optB86b-vdW run on NbW2MoSi8 [Cmmm] finished: formation energy = -0.39 eV/atom
vdW-DF-cx run on Ca2AuZn2 [Immm, orthorhombic] finished: density of states within about 0.2 eV of the Fermi energy = 0.601 states/eV per atom
r2SCAN run on Sc2N [I41/amd, tetragonal] finished: phonon-induced electrical resistivity parallel to the basal plane at 300 K = 111.1 μΩ cm, 300 K lattice-scattering resistivity along c = 77.24 μΩ cm, electron-phonon coupling strength λ = 0.562, electronic MFP λ_e (T = 300 K) = 2.449 nm
LDA run on ordered Mg0.5Cd0.5Cu [Fm-3m, cubic] finished: volume = 14.4 Å3/atom